{"compound": "smithsonite (ZnCO3)", "space_group": "R-3c", "method": "PBE0", "calculated smallest direct gap [eV]": 7.572}
{"compound": "Cs2F5Sb", "space_group": "Cmcm", "method": "BEEF-vdW", "remark": "doubtful: it includes the strain energy of another functional's geometry", "formation energy [eV per atom]": -2.77}